- HfIr5Al4 (P4/mmm), uniaxially strained by +2.25% along [001], zero transverse strain: hybrid DFT (HSE06) density of states within about 0.2 eV of the Fermi level 0.121 states/eV per atom
- VCdBr4 (C2/m), spins up-up-down: GAM net moment 0.17 μB per atom